H-terminated Si(110) (one H per surface Si) after addition of 0.8 HF per nm², recoil ejection of H from the surface, momentum imparted along the outward normal to H lying 1.14 Å below the uppermost atom and held to the surface by 1 H-Si bond, 1.25 nm² surface cell at 0 K / r2SCAN (remark: this method missed its lab check on differences between elements' cohesive energies) / frozen-geometry removal energy E_rem of neutral H 3.69 eV
rearranged form of bare monoclinic HfO2(001), then modified (O replaced by 2 Cl: 5.7 per nm²), recoil ejection of HfCl4 from the surface, kick along the outward normal to the group HfCl4 as a whole with ligands that it shared with its neighbours, which has 2 Hf-O and 3 Cl-Hf bonds to the surface and whose Hf lies 2.26 Å below the highest atom, 1.06 nm² cell at 0 K / r2SCAN+rVV10 on r2SCAN geometries (remark: not checked against measurements) / E_removal (neutral HfCl4 to infinite separation, unrelaxed) 9.34 eV
clean Ge(100)-p(2×2) buckled-dimer surface after addition of 18.8 O atoms per nm², recoil ejection of GeO from the surface, whole-group outward normal kick of GeO (shared ligands counted), surface bonds 3 Ge-O + 1 O-Ge, Ge depth 1.11 Å below the highest atom, 1.28 nm² cell at 0 K / HSE06 on r2SCAN geometries (remark: the same calculation in r2SCAN missed its lab check on differences between elements' cohesive energies) / E_removal (neutral GeO to infinite separation, unrelaxed) 11.44 eV
amorphous SiO2 with 4.1 Si-CH3 per nm², recoil ejection of Si(CH3) from the surface, entire Si(CH3) fragment knocked perpendicularly away from the surface, initially held by 3 Si–O bonds with its Si atom 2.25 Å lower than the highest atom, lateral cell area 1.45 nm², 0 K / HSE06 on r2SCAN geometries (remark: not checked against measurements; a learned potential made the glass) / E_removal (neutral Si(CH3) to infinite separation, unrelaxed) 15.26 eV
O/W(110) (2×1), θ = 0.5 ML, threefold-hollow adsorption, recoil ejection of O from the surface, kicked atom O, the highest in the slab, with 3 O-W bonds to the surface, launched at 25° to the outward surface normal, azimuth random among open directions, cell area 1.13 nm², 0 K / RPBE on r2SCAN geometries (remark: the same calculation in r2SCAN missed its lab check on differences between elements' cohesive energies) / frozen-geometry removal energy E_rem of neutral O 6.83 eV
Si0.5Ge0.5(100)-(2×1):H surface (initially one H per dimer atom) with HF added at a coverage of 2.4 nm⁻², recoil ejection of H from the surface, momentum imparted along the outward normal to H lying 1.66 Å below the uppermost atom and held to the surface by 1 H-Ge bond, 1.22 nm² surface cell at 0 K / RPBE on r2SCAN geometries (remark: not checked against measurements) / frozen-geometry removal energy E_rem of neutral H 2.97 eV
I/Cu(111) at a coverage of 4.6 atoms/nm², recoil ejection of I from the surface, PKA: outermost I with 3 I–Cu bonds to the surface, direction: outward normal, cell: 0.66 nm², temperature: 0 K / PBEsol on r2SCAN geometries (remark: the same calculation in r2SCAN missed its lab check on differences between elements' cohesive energies) / frozen-geometry removal energy E_rem of neutral I 3.09 eV
initially bare monoclinic ZrO2(-111), then modified (O replaced by 2 Br: 5.3 per nm²), recoil ejection of ZrBr2 from the surface, kick along the outward normal to the group ZrBr2 as a whole, which has 2 Zr-O and 2 Zr-Br bonds to the surface and whose Zr lies 1.93 Å below the highest atom, 1.33 nm² cell at 0 K / HSE06 on r2SCAN geometries (remark: not checked against measurements) / E_removal (neutral ZrBr2 to infinite separation, unrelaxed) 10.82 eV